Computed values

| compound | symmetry | system | theory | remark | result |
|---|---|---|---|---|---|
| the aqueous half-reaction [MoO3F(H2O)]⁻ + H⁺ + e⁻ ⇌ [MoOF(OH)3]⁻ | - | - | r2SCAN-D4/SMD//B3LYP-D4 with no outer waters | the same calculation in ωB97M-V/SMD missed its lab check; the method's mean absolute error on like measurements is 0.26 V | standard redox potential (vs. SHE) -0.23 V |
| substrate-free Hf0.5Zr0.5O2 film 2 cation layers thick, cut parallel to the (111) plane of the monoclinic P21/c crystal | - | Hf and Zr on alternate atomic planes, top and bottom surfaces each with 4 × (2 F in place of one O) per 49 Å² cell | r2SCAN+rVV10 | not checked against measurements; it may have no barrier to the lower form; only metastable; the k-mesh can miss a band edge | E_EA from the bulk CB edge on the high-vacuum-level side of the film 5.83 eV; bulk-based EA of the surface with the lower E_vac 5.80 eV |
| the reaction Mo((CH3)3CN)2N* → Mo((CH3)3CN)N* + (CH3)3CN* on Mo/N-terminated β-Mo2N(001) | - | - | r2SCAN+rVV10//rev-vdW-DF2 | this method puts whole depositions too far uphill; the program warned about an electronic state | reaction energy for separately adsorbed reactants and products 0.36 eV |
| initially bare Si0.5Ge0.5(100), with buckled dimers (p(2×2)), after adsorbing 8.2 F per nm² | - | removal of one surface atom as SiF3(g), 1.23 nm² cell | rev-vdW-DF2//r2SCAN+rVV10 | not checked against measurements; a rebuilt layer, which a real surface needn't reach; an upper bound; one random arrangement of the alloy | removal energy at the easiest site found, with any ligands taken from the surface 2.84 eV |
| Ir | Fm-3m | free-standing 0.67 nm thick (111) film, 3 atomic layers | r2SCAN | this method missed its lab check on elements' work functions | work function Φ 5.41 eV |
| c-Si | - | H-Pd pair (H_{i}–Pd_{Si}), M_tot = 1 μ_B at q = 0, M_tot = 0 μ_B at q = -1 | HSE06 | the spin is unsure; one vibration describes it poorly; such barriers missed their lab check, and real ones can be far lower | classical electron-capture energy barrier from the crossing of the configuration-coordinate curves, initial charge 0 0.23 eV; Marcus barrier for electron capture in charge state 0 0.03 eV |
| Σ3 (111)[1-10] symmetric tilt grain boundary in fluorite CoSi2 | - | - | RPBE | not checked against measurements; may include another fault beside the boundary; a lower structure may exist | interfacial energy of the grain boundary 0.838 J/m² |
| reaction GeH2(GeH3)-GeH3 + H2O (Ge-Ge cleavage, aqueous, Ge cluster model) | - | direct reaction in pure water with 3 more waters included explicitly, no intermediate adduct | PBE0-D3(BJ)/SMD//B3LYP-D4 | this method missed its lab check; in ωB97M-V/SMD it lies below a neighboring minimum, so is no barrier from that side | Gibbs energy ΔG of transition state 2 (transfer of hydrogen) relative to the infinitely separated reactants at 25 °C 147.2 kJ mol⁻¹ |